Computed values

MgPb2Se4Sn (space group P-1), chlorine substituting for selenium (next to 1 Mg, 3 Pb and 2 Sn), on 1 of 16 sublattice sites; LDA (remark: doubtful: it includes the strain energy of another functional's geometry); substitutional energy: -0.2 eV
Al4NiRh3 (space group P4/mmm), copper substituting for rhodium (14-fold site), on 1 of 12 sublattice sites; r2SCAN; substitutional energy: 1.9 eV
Ga2Te5 (space group I4/m), vanadium substituting for gallium, on 1 of 8 sublattice sites; HSE06; substitutional energy: -0.1 eV
AgAuBaS2 (space group C2/m), copper substituting for gold, on 1 of 6 sublattice sites; r2SCAN; substitutional energy: -0.1 eV
fluorite-type NiSi2, rhodium substituting for nickel, on 1 of 8 sublattice sites; rMS-RPBEl; substitutional energy: -0.6 eV
Cu2MnPt (space group P4/mmm), zinc substituting for platinum, on 1 of 8 sublattice sites; SevenNet-l3i5 (machine-learned potential); substitutional energy: 0.5 eV
CHf2N3Ti2 (space group P4/mmm), sulfur substituting for carbon, on 1 of 4 sublattice sites; PET-OMAD-S (machine-learned potential); substitutional energy: 0.0 eV
MgNSc3 (space group P1), oxygen substituting for nitrogen (site 2 of 2), on 1 of 6 sublattice sites; r2SCAN; substitutional energy: -2.2 eV
BW (space group C2/c), bromine substituting for boron, on 1 of 14 sublattice sites; PBEsol; substitutional energy: 8.7 eV
Al3As2InP2 (space group P3m1), selenium substituting for phosphorus (next to 1 Al and 3 In), on 1 of 18 sublattice sites; LDA (remark: doubtful: it includes the strain energy of another functional's geometry); substitutional energy: 0.4 eV
tetragonal scheelite BiO4V (space group I4_1/a), zirconium substituting for vanadium, on 1 of 4 sublattice sites; PBEsol; substitutional energy: -0.5 eV
Nb3S4 (space group P6_3/m), tellurium substituting for sulfur (6-fold site), on 1 of 16 sublattice sites; AM05 (remark: doubtful: it includes the strain energy of another functional's geometry); substitutional energy: 2.3 eV
SrCaSi4 (space group P-3m1), Na substituting for Ca, 1 in 4; WC (remark: doubtful: it includes the strain energy of another functional's geometry); substitutional energy: 1.4 eV
MoS3SeV (space group Pmm2), bismuth substituting for sulfur (site 2 of 3), on 1 of 12 sublattice sites; HSE06+D3(BJ) (remark: doubtful: this method may have relaxed the cell to another structure than the given one); substitutional energy: 1.8 eV
Sr2FeAlO6 (space group P4/mmm), Si substituting for Al, 1 in 4; HSE06 (remark: doubtful: it includes the strain energy of another functional's geometry); substitutional energy: -1.4 eV
RuRhNi2Al4 (space group P4/mmm), Cu substituting for Ru, 1 in 4; optB86b-vdW (remark: doubtful: it includes the strain energy of another functional's geometry); substitutional energy: 0.9 eV
ClSbSe, bromine substituting for chlorine in a sheet, on 1 of 12 sublattice sites; MS1 (remark: doubtful: it includes the strain energy of another functional's geometry); substitutional energy: 0.2 eV
AuKRbSb (space group Amm2), silicon substituting for antimony (10-fold site), on 1 of 8 sublattice sites; MACE-MPA-0 (machine-learned potential); substitutional energy: 1.6 eV
AsSbSe2Y4 (space group P2/m), tin substituting for antimony, on 1 of 4 sublattice sites; r2SCAN+SOC (remark: doubtful: it includes the strain energy of another functional's geometry); substitutional energy: 0.9 eV
double perovskite Ca2InO6Os, aluminum substituting for indium, on 1 of 4 sublattice sites; HSE06 (remark: not the ground state; doubtful: two programs disagree under PBEsol); substitutional energy: -3.2 eV
Ga2Al4N3P3 (space group Cm), Cd substituting for Ga (4-fold site), 1 in 4; PBEsol (remark: doubtful); substitutional energy: 1.5 eV
GaMn2Zn (space group P4/mmm), indium substituting for gallium, on 1 of 8 sublattice sites; BEEF-vdW (remark: doubtful: it includes the strain energy of another functional's geometry); substitutional energy: 1.1 eV
CoFe6Ni5 (space group P4/mmm), ruthenium substituting for cobalt, on 1 of 4 sublattice sites; r2SCAN; substitutional energy: 0.7 eV
LaCuIrGe2 (space group I-4m2), Pd substituting for Ir, 1 in 5; vdW-DF-C09 (remark: doubtful: it includes the strain energy of another functional's geometry); substitutional energy: -0.7 eV
Ti4Ga2CN (space group P-3m1), Pb substituting for Ti (next to 3 C), 1 in 16; HSE06 (remark: doubtful: it includes the strain energy of another functional's geometry); substitutional energy: 5.8 eV
MoRu2Ni2 (space group I4mm), W substituting for Mo, 1 in 5; r2SCAN+rVV10; substitutional energy: 0.1 eV
A15 AlMo3, rhenium substituting for molybdenum, on 1 of 24 sublattice sites; HSE06; substitutional energy: 0.0 eV
CuFePt2 (space group Pmmm), ruthenium substituting for iron, on 1 of 8 sublattice sites; MACE-MPA-0 (machine-learned potential); substitutional energy: 1.4 eV
K2PbZrSe4 (space group P2/m), P substituting for Se (6-fold site), 1 in 16; r2SCAN (remark: doubtful); substitutional energy: 2.0 eV
orthorhombic LaO4Ta, gold substituting for tantalum, on 1 of 4 sublattice sites; r2SCAN; substitutional energy: 12.0 eV
wurtz-stannite Cu2FeS4Si, germanium substituting for silicon, on 1 of 4 sublattice sites; HSE06 (remark: doubtful: it includes the strain energy of another functional's geometry); substitutional energy: 1.0 eV
AgInSe3Zn (space group Cm), mercury substituting for indium, on 1 of 6 sublattice sites; PET-MAD-S 1.6 (machine-learned potential); substitutional energy: 1.4 eV